Simulation summary

When Ti_i (intralayer) in free-standing monolayer 1T-HfS2 is calculated with rev-vdW-DF2 (remark: the same atoms are lower as another defect; such values missed their lab check), the trap level E_t − E_v (+2/+1) is 0.62 eV, the trap depth E_c − E_t (+2/+1) is 0.60 eV and the (+2/+1) transition level referenced to vacuum is -5.90 eV.

When Ir(Me-amd)(CO) + NH3 → IrH(Me-amd)(NH2)(CO) (oxidative addition, gas phase) (Me-amd: N,N'-dimethylacetamidinate) is calculated with PBE0-D3(BJ)//ωB97X-D3(BJ) (remark: the same calculation in ωB97M-V missed its lab check on activation energies), the activation enthalpy at 298 K relative to the separated reactants on the singlet surface is -59.1 kJ/mol.